optB88-vdW//r2SCAN+rVV10 predicts that the reaction Ru(EtCp)2 → C14H17Ru* + H* (by C-H scission, on the surface's metal atoms; Ru(EtCp)2 = bis(ethylcyclopentadienyl)ruthenium) at a full inhibitor layer of 1-octanethiol (bound by OctSH → C8H17S* + ½ H2; 5.6 per nm²) on pristine TiN(100) (1.78 nm² cell) (remark: not checked against measurements; from a constrained structure, not a true saddle; its electronic state is in doubt) has an activation energy from the adsorbed state of 7.20 eV. rev-vdW-DF2//r2SCAN+rVV10 gives the reaction Mo(cht)(CO)2* + H2 → MoH(cht)(CO)2* + H* (with that H on an atom that held the fragment, with further changes of bonds) on amorphous HfO2 with 6.7 OH per nm² on which Mo(cht)(CO)3 has adsorbed as Mo(cht)(CO)2* with release of CO (1.19 nm² cell) (remark: not checked against measurements; one patch of a glass that a learned potential made; other bonds change too; the precursor's own reaction is doubtful; the reference surface relaxed to a lower form; the saddle may be that of another motion; the surface rearranged as it relaxed) an activation energy from the adsorbed state of 0.88 eV and an apparent barrier (transition state vs. separated reactants) of 0.78 eV.